Calculated properties

Task: estimate the sX-LDA result for NpSeO5 (space group P21/m).
Answer: maximum local spin moment 1.859 μB

Task: estimate the r2SCAN result for the point defect Co_Fe in Rh2O3(II)-type Fe2O3 (space group Pbcn) (1 in 16).
Answer: total spin moment per cell 75 μB and maximum local spin moment 4.082 μB